Computed values

[ωB97M-V/SMD//B3LYP-D4 with no outer waters] [Fe(C6H4O2)2(H2O)2]- (solvent: water), distorted octahedral, sextet, ligand bound by 4 phenolic O; ligand, in any protonation state: catecholate: lowest Wiberg bond order from Fe to the ligand's phenolic O = 0.35, highest Wiberg bond order from Fe to the ligand's phenolic O = 0.39, Fe–OH₂ bond order (Wiberg) = 0.14